Ba2SrBeO4 (barium strontium beryllium oxide) (P2_1/c, monoclinic) was studied in r2SCAN+rVV10, where its volume equals 16 Å³ per atom.